Compound	Symmetry	Theory	Remark	Mass per unit volume [g/cm3]
Sm2OS2	P2_1/c, monoclinic	DFT (r2SCAN)	4f levels left out	6.13